Computed values

## Ga2V2S5 (P-3m1)
DFT-r2SCAN results
shear modulus G: 20 GPa
Young's modulus: 50 GPa

## BeO (beryllium monoxide) (P4_2/mnm)
DFT-r2SCAN results
shear modulus G: 140 GPa
Young's modulus: 344 GPa
measured: BeO (P63mc): shear modulus = 161.8 GPa (polycrystal, 298 K), Young's modulus = 300 GPa (ceramic of density 2.80)

## Cs3BaSrAu4Bi (R3m)
r²SCAN+rVV10 results
shear modulus G: 13 GPa
Young's modulus: 32 GPa

## YMn3Ga2 (P6/mmm)
DFT-r2SCAN results
shear modulus G: 68 GPa
Young's modulus: 158 GPa

## SbB2O3F3 (P2_1)
r²SCAN+rVV10 results
shear modulus G: 23 GPa
Young's modulus: 56 GPa

## ZnFe2F8 (P-4)
r²SCAN+U results
shear modulus G: 18 GPa
Young's modulus: 46 GPa

## NaCrP2S6 (P2_1/c)
DFT-r2SCAN results
shear modulus G: 9 GPa
Young's modulus: 24 GPa

## CuV8O20 (P-1)
DFT-r2SCAN results
shear modulus G: 32 GPa
Young's modulus: 84 GPa

## half-Heusler TiRhSb (F-43m)
DFT-r2SCAN results
shear modulus G: 62 GPa
Young's modulus: 164 GPa

## NiGa (P2_13)
DFT-PBEsol results
shear modulus G: 69 GPa
Young's modulus: 182 GPa

## Fe3Co4In (Im-3m)
DFT-r2SCAN results
shear modulus G: 103 GPa
Young's modulus: 260 GPa

## KSrSb (F-43m)
DFT-r2SCAN results
shear modulus G: 12 GPa
Young's modulus: 31 GPa

## ZnMo3O7 (R3)
DFT-r2SCAN results
shear modulus G: 85 GPa
Young's modulus: 213 GPa

## Nb4V12BeB9 (P4/mcc)
DFT-r2SCAN results
shear modulus G: 167 GPa
Young's modulus: 405 GPa

## CdFe2Te4 (I-4)
r²SCAN+rVV10 results
shear modulus G: 12 GPa
Young's modulus: 31 GPa

## Cr16O23 (C2)
r²SCAN+U results
shear modulus G: 113 GPa
Young's modulus: 289 GPa